Calculated properties

Formula & Space group & System & Theory & Remark & Result \\
\hline
EuCd$_2$Sb$_2$(0001) & P$\bar{3}$m1, #164 & film 14.9 angstroms in thickness & HSE06 & doubtful & CBM depth below vacuum 3.7 eV \\
GaAl$_2$Te$_3$ & C2/m, #12 & silicon atom occupying an aluminum lattice site (Si$_\text{Al}$) (next to 1 Al and 3 Te), 1 out of 12 & TM & doubtful: it includes the strain energy of another functional's geometry & energy of substitution 1.5 eV \\